## hexagonal La2O3 [P-3m1], Br substituting for O (4-fold site), 1 in 27
LC-ωPBE results
remark: doubtful
net spin magnetisation per cell: 1 Bohr magnetons

## CdCN2 [#166], substitutional vanadium on the cadmium site, 25% V-doped
vdW-DF-cx results
net spin magnetisation per cell: 3 Bohr magnetons
maximum local spin moment: 2.627 Bohr magnetons